First-principles data

trigonal Co3NiCu8 (space group P-3m1) was studied in DFT-HSE06 (remark: doubtful: the result may have an error that comes from the set-up or the analysis; without LO-TO splitting), where its top zone-centre optical mode equals 253 cm-1.

Within DFT-PBEsol, orthorhombic ScZn2GaAl (space group Imm2) (constrained to the LaZn2GaAl lattice) is found to have a mean NN distance of 2.600 angstrom and a ⟨d⟩ from the Sc site to its 16 NNs of 3.316 angstrom.

rhombohedral ordered SnS0.4Se0.4Te0.2 (space group R3m) (-2.4% isotropic strain within the (10-10) plane) was studied in DFT-r2SCAN (remark: doubtful: differences from other cells or methods may come from unequal k-meshes, smearings or other settings), where its lowest zone-center optical phonon frequency (negative if imaginary) equals -69.78 cm-1.

monoclinic AcLaTl2Se2S2 (space group P2/m) was studied in DFT-r2SCAN, where its E_form equals -1.71 eV per atom.

trigonal ordered In0.75Al0.25As0.5P0.5 (space group P3m1) was studied in optB88-vdW (remark: doubtful: it includes the strain energy of another functional's geometry), where its E_form equals -0.28 eV per atom.

orthorhombic ordered In0.25Ga0.25Al0.5N (space group Pmm2) was studied in DFT-PBEsol, where its lowest zone-center optical phonon frequency (negative if imaginary) equals 118.9 cm-1, its lattice thermal conductivity at room temperature, averaged over x, y and z equals 79.94 W m-1 K-1 and its orientation-averaged phonon thermal conductivity at room temperature for isotopically pure material equals 81.57 W m-1 K-1.

orthorhombic NbMo4Si (space group Amm2) was studied in HISS, where its average volume per atom equals 15.1 Å³/atom.

Within MACE-MPA-0 (machine-learned potential), monoclinic Hg7S2Se2Te3 (space group C2/m) is found to have a lowest zone-center optical phonon frequency (negative if imaginary) of -83.38 cm-1.

Within r2SCAN+D3(BJ)-ATM, tetragonal ScTaO4 (space group I-4m2) is found to have a direction-averaged hole mass mh (harmonic mean) of 1.805 m₀.

Rb2Zn2OSe2 (space group C2/m) (-1% uniaxial strain along [100]) was studied in DFT-HSE06, where its theoretical direct band gap equals 3.077 eV.

Within DFT-PBEsol, SrYGa (space group I4/mmm) is found to have a lowest zone-center optical phonon frequency (negative if imaginary) of 64.73 cm-1.

Within DD-RSH-CAM, monoclinic Y2Zr2O7 (space group C2/m) is found to have a theoretical direct band gap of 7.605 eV.

Within PBEsol+DMFT, cubic Mn3Ir (space group Pm-3m) is found to have a maximum long-time d-shell magnetic moment in the paramagnetic phase of 3.724 μ_B and a largest equal-time local magnetic moment of any d shell of 3.859 μ_B.

Within AM05, CsKSb2O4 (space group C2) (remark: doubtful: it relaxed to a cell whose proportions differ from the given one's by over 8%) is found to have an E_form of -1.48 eV per atom.

tetragonal InSn (space group P4/mmm) (+2% [100] uniaxial strain) was studied in DFT-PBEsol, where its density of states N(E) averaged over approximately EF ± 0.2 eV equals 0.517 states/eV per atom and its avg. Fermi velocity vF equals 11.43 10⁵ m/s.

Within DFT-HSE06, ReAg8 (space group I4/mmm) is found to have an average volume per atom of 17.7 Å³/atom.

Within DFT-r2SCAN, monoclinic Na2PbGeSe4 (space group Cm) (+2.25% biaxial (010) strain at constant perpendicular cell length) (remark: without LO-TO splitting) is found to have a top zone-centre optical mode of 270 cm-1.

Hf3TiC2N2 (space group P4/mmm) was studied in DFT-PBEsol, where its bulk resistivity at room temperature equals 16.7 μΩ cm.

tetragonal Li5PS (space group P4/mmm) was studied in DFT-PBEsol (remark: without LO-TO splitting), where its top zone-centre optical mode equals 483 cm-1.

Within DFT-r2SCAN, monoclinic La3YNi4 (space group Cm) is found to have a density of states N(E) averaged over approximately EF ± 0.4 eV of 0.775 states/eV per atom, a max. Γ phonon freq. (computed cell) of 149.1 cm-1 and an energy of mixing ΔE_mix (reference states: LaNi and YNi, both in space group Cmcm) of 8.062 meV atom⁻¹.

Within DFT-HSE06, tetragonal HfV2Al4 (space group I4/mmm) is found to have a single-crystal elastic constant C33 of 303.0 GPa, a single-crystal elastic constant C44 of 92.32 GPa, a Voigt-Reuss-Hill Poisson ratio ν_VRH of 0.223, an isotropic aggregate VP of 6.761 km s⁻¹, a polycrystalline transverse sound velocity of 4.037 km s⁻¹ and a θD from elastic constants of 533.8 K.

trigonal KPtO6I (space group P312) was studied in DFT-PBEsol, where its ε(0) equals 7.3.

Na2SnGeI6 (space group R3) was studied in EV93 (remark: doubtful), where its relative permittivity εr (electronic contribution, averaged over directions) equals 6.388 and its mean long-wavelength refractive index equals 2.527.

Within HISS+SOC, monoclinic SnMoS4 (space group Cm) (constrained to the SnMoSe4 lattice) is found to have a theoretical band gap of 0.00 eV.